Simulation summary

formula & case & theory & remark & result \\
\hline
cubic In$_{2}$O$_{3}$ & H$_{i}$-C$_{O}$ complex & PBE0 & C_O–H_i(+7) may not be converged & metastable (+6/+7) thermodynamic transition level above the valence band edge 1.53 eV \\
monoclinic HfO$_{2}$ & Vac$_{Hf}$-Si$_{Hf}$ complex & HSE06 & the host may rearrange around Si_Hf–v_Hf(0); Si_Hf–v_Hf can rearrange into a lower defect & metastable acceptor ionization energy (−1/0) 2.03 eV; metastable (−1/0) thermodynamic transition level below the conduction band edge 3.65 eV \\